DFT (r2SCAN) predicts that TmRhAl [Pnma] has an Im ε_inter at ħω = 0.5 eV of 57, an Im ε_inter at ħω = 0.75 eV of 41, an Im ε_inter at ħω = 1 eV of 36, an Im ε_inter at ħω = 1.25 eV of 33, an Im ε_inter at ħω = 1.5 eV of 28 and an Im ε_inter at ħω = 2 eV of 14.

DFT (r2SCAN) predicts that MgAu2Zn [Fm-3m] has an Im ε_inter at ħω = 0.5 eV of 47, an Im ε_inter at ħω = 0.75 eV of 26, an Im ε_inter at ħω = 1 eV of 20, an Im ε_inter at ħω = 1.25 eV of 25, an Im ε_inter at ħω = 1.5 eV of 15 and an Im ε_inter at ħω = 2 eV of 22.

DFT (r2SCAN) predicts that Nb6Ru5Cu [Immm] has an Im ε_inter at ħω = 0.5 eV of 143, an Im ε_inter at ħω = 0.75 eV of 61, an Im ε_inter at ħω = 1 eV of 38, an Im ε_inter at ħω = 1.25 eV of 33, an Im ε_inter at ħω = 1.5 eV of 32 and an Im ε_inter at ħω = 2 eV of 30.

DFT (r2SCAN) gives La3Ga8Al3 [Immm] an Im ε_inter at ħω = 3 eV of 18 and an Im ε_inter at ħω = 5 eV of 6.5.

DFT (r2SCAN) gives Ca4Ga3Si [Pmm2] an Im ε_inter at ħω = 0.5 eV of 16, an Im ε_inter at ħω = 0.75 eV of 11, an Im ε_inter at ħω = 1 eV of 13, an Im ε_inter at ħω = 1.25 eV of 15, an Im ε_inter at ħω = 1.5 eV of 17 and an Im ε_inter at ħω = 2 eV of 18.

DFT (r2SCAN) gives EuRuGa [P4/nmm] an Im ε_inter at ħω = 3 eV of 12 and an Im ε_inter at ħω = 5 eV of 6.1.

DFT (r2SCAN) gives Ti4AuSnN2 [P-6m2] an Im ε_inter at ħω = 3 eV of 11 and an Im ε_inter at ħω = 5 eV of 11.

DFT (r2SCAN) gives Y3Cu4Zn2 [C2/m] an Im ε_inter at ħω = 3 eV of 5.8 and an Im ε_inter at ħω = 5 eV of 5.2.

r2SCAN+rVV10 predicts that GeSiTe3 [P-31m] has an Im ε_inter at ħω = 3 eV of 19 and an Im ε_inter at ħω = 5 eV of 11.

r2SCAN+rVV10 predicts that Sr2Ge2Sb [P4/mbm] has an Im ε_inter at ħω = 0.5 eV of 28, an Im ε_inter at ħω = 0.75 eV of 16, an Im ε_inter at ħω = 1 eV of 18, an Im ε_inter at ħω = 1.25 eV of 29, an Im ε_inter at ħω = 1.5 eV of 30 and an Im ε_inter at ħω = 2 eV of 21.

DFT (r2SCAN) predicts that ZrIrPdSn [F-43m] has an Im ε_inter at ħω = 0.5 eV of 42, an Im ε_inter at ħω = 0.75 eV of 20, an Im ε_inter at ħω = 1 eV of 12, an Im ε_inter at ħω = 1.25 eV of 17, an Im ε_inter at ħω = 1.5 eV of 18 and an Im ε_inter at ħω = 2 eV of 18.

DFT (r2SCAN) gives Y2Ni3Zn [P63/mmc] an Im ε_inter at ħω = 3 eV of 12 and an Im ε_inter at ħω = 5 eV of 5.2.